an interstitial B atom at the TiN(111)/C54-TiSi2(001) coincidence interface with N termination on the TiN side (1 solute atom/1.38 nm², supercell matching 7:19 surface cells, rotation θ = 4.2°, ε(TiN) = -3.1%, -3.6%, with a < b < c) was studied in DFT-PBEsol (remark: not checked against measurements; an idealized interface, with no sites tried inside the TiN), where its E_seg,min (bulk interstitial reference in TiSi2, negative = bound) equals -0.75 eV. Within RPBE+D4, interstitial B at the coincidence interface of C54 TiSi2(001) with two sheets of graphene (solute density 1 per 0.59 nm², commensurate at 1:4 surface cells, rotated through 0.1°, graphene lattice strained by -2.8% and -3.4%, axes labelled so a < b < c) (remark: not checked against measurements; an idealized interface, with no sites tried inside the graphene) is found to have an E_seg,min (bulk interstitial reference in TiSi2, negative = bound) of -0.07 eV. Within RPBE, interstitial N at the coincidence interface of C54 TiSi2(001) with N-terminated wurtzite AlN(000-1) (1 solute atom/0.79 nm², supercell matching 4:9 surface cells, rotation θ = 0.1°, ε(AlN) = 2.5%, 1.9%, with a < b < c) (remark: not checked against measurements; an idealized interface, with no sites tried inside the AlN) is found to have an E_seg,min (bulk interstitial reference in TiSi2, negative = bound) of -1.95 eV.